The band of the Si-Cl stretch of Cl bonded to Si (one mode per cell) at the reacting site after the step SiH3Cl(g) → SiH2Cl* + H* (at the two atoms of one dimer (bare Si and bare Si)) on clean Si(001)-(2×1) surface (cell area 2.4 nm²) was studied in rev-vdW-DF2 (remark: not checked against measurements; the product may have lower forms), where its IR intensity per cell from the dynamic dipole normal to the surface equals 4.3 km/mol.
The band of the twist of NH2 bonded to two Si (mixed with the Mo-N stretch of N bonded to Mo and Si; one mode per cell) at the reacting site before the step N-MoF5* + NH3 → N-MoF4(NH2)* + HF (earlier: MoF6 binds at N-H and loses F as HF; one surface proton had also moved) on β-Si3N4(0001) with 6.0 NH2/nm² and 6.0 NH/nm² (cell area 1.5 nm²) was studied in rev-vdW-DF2 (remark: not checked against measurements), where its IR intensity per cell from the dynamic dipole normal to the surface equals 13 km/mol.
The band of the C-O stretch of CO bonded to Mo (the lower in wavenumber of 2 such; 4 modes per cell) at the reacting site after the step Mo(CO)6 → Mo(CO)5* + CO on α-cristobalite SiO2(101) surface with 4.9 single silanol groups per nm² (cell area 1.6 nm²) was studied in r2SCAN+rVV10 (remark: not checked against measurements; the product may have lower forms), where its IR intensity per cell from the dynamic dipole normal to the surface equals 830 km/mol.
The band of the rock of CH3 bonded to N (the 3rd highest in wavenumber of 3 such; 2 modes per cell) at the reacting site after the step SiMe3(NMe2) → SiMe3* + NMe2* on bare α-Al2O3(0001) (1.4 nm² cell) was studied in PBEsol (remark: not checked against measurements; the product may have lower forms), where its IR intensity per cell from the dynamic dipole normal to the surface equals 0.0 km/mol.